Calculated properties

Formula; Case; Method; Remark; Result
isolated Fe⁰–Sr⁰ atom pair; lowest-energy spin-unrestricted solution found; scalar-relativistic PBE0; unlike r2SCAN's; "number of excess majority-spin electrons at a distance of 0.7 Å 2; number of excess majority-spin electrons at a distance of 2.2 Å 4"
isolated As⁰–Kr⁰ atom pair; lowest-energy spin-unrestricted solution found; scalar-relativistic LDA; unlike r2SCAN's; number of excess majority-spin electrons at a distance of 0.5 Å 1
isolated Mg⁰–Hf⁰ atom pair; lowest-energy spin-unrestricted solution found; scalar-relativistic r2SCAN; -; "number of excess majority-spin electrons at a distance of 1.2 Å 4; number of excess majority-spin electrons at a distance of 1.4 Å 4; number of excess majority-spin electrons at a distance of 1.5 Å 0.00; number of excess majority-spin electrons at a distance of 1.6 Å 0.00; number of excess majority-spin electrons at a distance of 1.8 Å 4; number of excess majority-spin electrons at a distance of 2 Å 4"
isolated Ca⁰–Fe⁰ atom pair; lowest-energy spin-unrestricted solution found; scalar-relativistic Hartree-Fock; unlike r2SCAN's; "number of excess majority-spin electrons at a distance of 1.1 Å 2; number of excess majority-spin electrons at a distance of 1.2 Å 2; number of excess majority-spin electrons at a distance of 1.3 Å 2; number of excess majority-spin electrons at a distance of 1.5 Å 4; number of excess majority-spin electrons at a distance of 1.6 Å 4; number of excess majority-spin electrons at a distance of 1.8 Å 4"